Task: estimate the BEEF-vdW on rescaled rev-vdW-DF2 geometries result for substitutional C on one Al site 5.8 Å below the Al-terminated RuAl(100) surface (C relaxes off the site) (remark: the same calculation in rev-vdW-DF2 missed its lab check on pure metals).
Answer: ΔE_sub for C replacing Al, with μ(C) = E(CH4, gas) − 2 E(H2, gas) and μ(Al) = E(solid Al) per atom 5.01 eV

Q: What does r2SCAN+rVV10 give for a single Ti atom adsorbed on the H-passivated Si(100)-2×1 surface with one H per dimer atom (including any reaction with the surface) (remark: this method missed its lab check; an atom lies within the surface; it reacts with the surface, and a lower structure may well be missing)?
A: The adatom adsorption energy vs. free atom, sign chosen so that positive means bound is 3.00 eV.

Task: estimate the DFT (r2SCAN) result for a Ga atom (bonded to 4 O; 1.81 Å from the defect) at an O vacancy (charge 0; the missing O was bonded to 3 In and 1 Ga; nearest metals Ga at 1.8 Å, In at 1.8 Å, In at 2.2 Å, In at 2.5 Å and Ga at 3.3 Å) in amorphous In-Ga-O with In:Ga = 1:1 (remark: such values missed their lab check; a learned potential made the glass).
Answer: quadrupole interaction constant C_Q of the ⁷¹Ga nucleus -11.6 MHz and electric field gradient asymmetry parameter 0.70

Q: What does r2SCAN+rVV10 give for polar orthorhombic (Pca21) Hf0.75Zr0.25O2 (stress-free, one quasi-random Hf24Zr8O64 cell)?
A: The mean Bader net atomic charge on hafnium is 2.73 e, the mean Bader net atomic charge on zirconium is 2.69 e and the mean Bader net atomic charge on oxygen is -1.36 e.

Task: estimate the hybrid DFT (HSE06) result for the V_{Zn}-Hf_{In} complex in indium gallium zinc oxide (space group P2/m) (Ga and Zn ordered in rows, charge 0, spin 1/2, on the In site with 6 O at a mean 2.19 Å, about C1 symmetry, nucleus: O with 2 Ga at 1.86 to 2.18 Å and 2 Zn at 2.01 to 2.02 Å, 2.53 Å from the atom with the most spin) (remark: this charge is never the stable one).
Answer: p-projected spin magnetization within the atom's PAW sphere 0.072 electrons

Task: estimate the PBE0-D3(BJ)//ωB97X-D3(BJ) result for gaseous Hf(OiPr)2 (name: diisopropoxohafnium) (remark: not checked against measurements).
Answer: ionization energy without geometry relaxation 6.25 eV, adiabatic IE 5.78 eV, AEA 0.25 eV and vertical photodetachment energy of the anion 0.53 eV

Q: What does transition-state theory on r2SCAN+rVV10 give for the reaction O-H* + Ru(tmm)(CO)3 → O-Ru(CO)3(tmm·H)* (Ru(tmm)(CO)3 = tricarbonyl(trimethylenemethane)ruthenium) at a full inhibitor layer of CF3COOH (bound by CF3COOH + OH* → C2O2F3* + H2O; 3.4 per nm²), less one molecule per cell, on amorphous SiO2 with 4.1 OH per nm² (1.45 nm² cell, gas at 10 Pa) (remark: not checked against measurements; from a constrained structure, not a true saddle; one patch of a glass that a learned potential made; the slab has a lower form; with estimated vibrations)?
A: The Arrhenius activation energy of the reaction from the adsorbed state at 250 °C is 1.18 eV, the log10 of the prefactor of the reaction from the adsorbed state in s⁻¹ at 250 °C is 11.9, the log10[k(250 °C)/s⁻¹] for the adsorbed precursor state reacting is 0.6, the decadic logarithm of the reverse reaction rate constant, k in s⁻¹, at 250 °C is 5.1 and the log10(forward TOF / s⁻¹) at 250 °C, without the back reaction is -7.6.

Q: What does transition-state theory on optB88-vdW//r2SCAN+rVV10 give for MoCl5 adsorbed on NiSi(010) (bare, space group Pnma, shortest axis b) (1.13 nm² cell) (remark: not checked against measurements; the slab has a lower form)?
A: The k_B T² d ln k_des/dT for molecular desorption at 250 °C is 3.74 eV, the log10 of the rate coefficient for molecular desorption in s⁻¹ at 150 °C is -25.6, the log10 of the rate coefficient for molecular desorption in s⁻¹ at 250 °C is -17.1, the log10 of the rate coefficient for molecular desorption in s⁻¹ at 350 °C is -11.3 and the log10 of the rate coefficient for molecular desorption in s⁻¹ at 450 °C is -7.2.

Task: estimate the PBE0-D3(BJ)/SMD//B3LYP-D4 result for the aqueous cleavage of the Si-O bond of Si(OH)-O at a corner of the prism Si6O9, on the edge between its two triangles, whose other corners bear H (a cluster model of SiO2) by OH⁻ (3 further explicit waters, etchant at 1 mol/L, associative path) (remark: this method missed its lab check).
Answer: overall free-energy barrier ΔG‡ (25 °C, largest climb from the reactants or any earlier minimum) 69.8 kJ mol⁻¹ and log10 of the pseudo-first-order Eyring rate constant per bond in s⁻¹ at 25 °C and 1 mol/L etchant 0.6

Task: estimate the DFT-PBEsol result for an isolated Mo adatom on the clean (001) surface of tetragonal β-Mo2N-type W2N (unreacted with the surface) (remark: the same calculation in r2SCAN+rVV10 missed its lab check; rests on an intact structure that is metastable against reacting with the surface; the surface is metastable, as it has a lower form).
Answer: adatom adsorption energy vs. free atom, sign chosen so that positive means bound 5.24 eV

Task: estimate the RPBE//rev-vdW-DF2 result for CH3N adsorbed on Si-terminated PtSi(011) (axes b < a < c) (remark: the same calculation in rev-vdW-DF2 missed its lab check; the surface itself rearranges).
Answer: formation energy relative to CH4(g), NH3(g) and H2(g) 1.56 eV

Q: What does r2SCAN+rVV10 give for an isolated slab with 6 metal-atom layers built from bulk ferroelectric Pca21 ZrO2 in the (001) orientation (polar axis c, in-plane lattice relaxed, with areas as cut, bare, faces named by its polarization as cut) (remark: not checked against measurements; the film left that phase as it relaxed, and what it became depends on the search)?
A: The lower principal in-plane strain from the bulk's lattice (positive if tensile) is -7.37 %, the higher principal in-plane strain from the bulk's lattice (positive if tensile) is 6.48 % and the energy gained by relaxing the in-plane lattice is 184.9 meV per cation.

Task: estimate the RPBE//PBE0-D3(BJ) result for the gas-phase reaction CHCCCH → CHCCC + H.
Answer: molar reaction enthalpy at 298 K 506.1 kJ mol⁻¹

Q: What does PBEsol ΔSCF on HSE06 geometries give for a Si atom (bonded to 1 H at 1.46 Å, 1 O at 1.66 Å and 2 Si at 2.37 to 2.38 Å; bonded to the added H; 2.6 Å into the Si from the interface) at a regular Si-Si bond with added H and NH2 (charge 0; 0.4 Å into the Si from the interface) in a stack of SiO2/Si(001) stack (structure 2) (remark: atoms' shifts narrowly missed their lab check; one small model of the interface; the frozen core made Si's shifts 12% too large in test molecules)?
A: The Si 2p core-level shift relative to the mean binding energy inside defect-free Si is 0.84 eV, the Si 2p binding energy shift due to initial-state effects, relative to the line averaged over the silicon interior before the defect is introduced is 0.31 eV and the Si 2p BE shift due to core-hole screening, relative to the mean line inside the Si in the absence of the defect is 0.53 eV.

Task: estimate the r2SCAN + T-matrix and Boltzmann transport result for the P_{Al} defect in aluminium nitride (charge -2, P relaxed off the site, no free-carrier scattering, 1e20 defects/cm³, 300 K, relaxation-time approximation) (remark: this method missed its lab check on dopants that give free carriers; the defect's scattering is probably a little low).
Answer: frequency at which the cumulative κ_L reaches 50% of its total 4.5 THz and phonon MFP Λ at κ_cum/κ_L = 50% 84 nm

Q: What does PBE0-D3(BJ)/SMD//B3LYP-D4 give for HF attack on Si(OH)2F-CH2SiH3 (a cluster representing SiC or SiCO) in water leading to Si–C cleavage (3 further explicit waters, etchant at 1 mol/L, direct path with no adduct) (remark: this method missed its lab check)?
A: The overall free-energy barrier ΔG‡ (25 °C, largest climb from the reactants or any earlier minimum) is 155.4 kJ mol⁻¹ and the log10 of the pseudo-first-order Eyring rate constant per bond in s⁻¹ at 25 °C and 1 mol/L etchant is -14.4.

Q: What does r2SCAN+rVV10 give for halite-type AlN with yttrium replacing 8.33% of the host cations (stress-free, one quasi-random Al44Y4N48 cell) (remark: not checked against measurements)?
A: The a is 4.132 angstrom.

Task: estimate the transition-state theory on rev-vdW-DF2//r2SCAN+rVV10 result for the reaction N-H* + GeCl4 → N-GeCl3* + HCl on amorphous Si2N2O with 1.7 NH2, 3.4 OH and 3.4 NH per nm² (1.18 nm² cell, gas at 10 Pa) (remark: not checked against measurements; its edge-sharing tetrahedra may be unusually reactive; one patch of a glass that a learned potential made; the slab has a lower form).
Answer: Arrhenius activation energy of the gaseous product's desorption step, 250 °C 0.31 eV and 250 °C desorption rate constant of the gaseous product, as log10(k/s⁻¹) 12.1

Q: What does r2SCAN+rVV10 give for perovskite SrTiO3 with 3 Ba for Sr in 4 formula units (lowest arrangement found, stress-free, space group Pm) (remark: not checked against measurements; a lower form of the perovskite cell exists)?
A: The CN_eff(Sr) is 11.7, the maximum Sr displacement from the ideal position is 0.13 angstrom, the average length of the bonds to titanium is 1.955 angstrom, the min. Ti bond length is 1.876 angstrom, the CN_eff(Ti) is 5.4 and the maximum Ti displacement from the ideal position is 0.17 angstrom.

Task: estimate the LAK on r2SCAN geometries result for an O atom (bonded to 1 Ga and 2 Zn; 3.38 Å from the defect) at interstitial H (charge +1; as a hydroxyl; nearest metals Zn at 2.4 Å, In at 2.4 Å, In at 2.7 Å, In at 2.8 Å and In at 3.0 Å) in a-In–Ga–Zn–O with cation ratio In:Ga:Zn = 4:2:3 (remark: such values missed their lab check; a learned potential made the glass).
Answer: oxygen-17 quadrupolar coupling C_Q 4.54 MHz

Task: estimate the r2SCAN-D4//ωB97X-D3(BJ) result for the gas-phase atomization of YO to Y + O (remark: not checked against measurements; an atom's spin-orbit lowering may be too small).
Answer: 0 K bond dissociation energy 7.37 eV

Q: What does transition-state theory on rev-vdW-DF2//r2SCAN+rVV10 give for the reaction Mo(CO)6 → Mo(CO)5* + CO* at a full inhibitor layer of HCOOH (bound by HCOOH → CHO2* + ½ H2; 7.2 per nm²) on bare (110) face of molybdenum (1.54 nm² cell, gas at 10 Pa) (remark: not checked against measurements; the inhibitors move aside, over an unknown barrier; with estimated vibrations)?
A: The log10(r_net / s⁻¹) per site at 150 °C, competing reactions neglected is -38.6, the log10(r_net / s⁻¹) per site at 250 °C, competing reactions neglected is -31.9 and the log10(r_net / s⁻¹) per site at 350 °C, competing reactions neglected is -27.3.

Task: estimate the ωB97M-V//r2SCAN+rVV10 result for the reaction O-H* + AlMe2(OiPr) → O-AlMe(OiPr)* + CH4 (AlMe2(OiPr) = isopropoxodimethylaluminium) at a full inhibitor layer of acetic acid (bound by AcOH + OH* → C2H3O2* + H2O; 5.4 per nm²), less one molecule per cell, on amorphous Al2O3 film surface with an areal OH density of 7.2/nm² (1.11 nm² cell) (remark: not checked against measurements; one patch of a glass that a learned potential made; the reference layer relaxed to a lower form; the slab has a lower form).
Answer: transition-state level, with the zero of energy at the separated reactants -0.21 eV, activation barrier relative to the adsorbed state 1.52 eV, ΔE‡ shift of the TS level by the inhibitor (inhibited − uninhibited, best site on each) 1.53 eV, ΔE, separated reactants → adsorbed products -1.04 eV and reaction energy between isolated reactants and isolated products -1.24 eV

Task: estimate the DFT-PBEsol result for (In, Li) co-doped rutile TiO2 (2 Ti-site In and 2 interstitial Li in 8 f.u.) (lowest arrangement found, stress-free, space group C2) (remark: not checked against measurements).
Answer: lowest Γ-point optical phonon frequency (26-atom cell, no LO-TO splitting) 59 1/cm and highest Γ-point optical phonon frequency (26-atom cell, without LO-TO splitting) 820 1/cm